With r2SCAN+rVV10 with HSE06 band edges, we obtain for a fcc Cu (100)/tetragonal BaZrN2 (001) Schottky contact (remark: this method failed a lab check: a barrier's change between two metals on one substrate) an electron injection barrier of 0.927 eV and a hole injection barrier of 1.06 eV.
Calculations on GaN covered by a-Hf0.9Be0.1O1.9 with r2SCAN with hybrid band edges (remark: a learned potential made the glass; this method failed a lab check: barrier for electrons) yield a CBO (Hf0.9Be0.1O1.9 relative to GaN) of 1.85 eV.
Calculations on CoSi2 (111)/1L MoSi2N4 with r2SCAN+rVV10 with HSE06 band edges (remark: this method failed a lab check: a barrier's change between two contacts, against spectra) yield an electron injection barrier of 1.27 eV and a hole injection barrier of 1.11 eV.
Calculations on P213 PtAl(100) on P2/c InNbO4(11-1) with r2SCAN+rVV10 with HSE06 band edges (remark: this method failed a lab check: a barrier's change between two metals on one substrate) yield an electron injection barrier of 1.59 eV and a hole injection barrier of 3.28 eV.
With r2SCAN+rVV10 with HSE06 band edges, we obtain for a fcc Pb (111)/monoclinic MnPS3 (001) Schottky contact (remark: this method failed a lab check: a barrier's change between two metals on one substrate) an electron injection barrier of 0.509 eV and a hole injection barrier of 2.48 eV.
Calculations on PtTe2/1L Sb2Te3 with r2SCAN+rVV10 with HSE06 band edges (remark: this method failed a lab check: a barrier's change between two contacts, against spectra) yield an electron injection barrier of -0.0707 eV and a hole injection barrier of 0.805 eV.
Calculations on Pb (111)/1L GaTe with r2SCAN+rVV10 with HSE06 band edges (remark: this method failed a lab check: a barrier's change between two contacts, against spectra) yield an electron injection barrier of 0.430 eV and a hole injection barrier of 1.69 eV.
With r2SCAN+rVV10 with HSE06 band edges, we obtain for P63/mmc V2GaC(0001) on F-43m BeS(110) (remark: this method failed a lab check: a barrier's change between two metals on one substrate) an electron injection barrier of 1.19 eV and a hole injection barrier of 2.89 eV.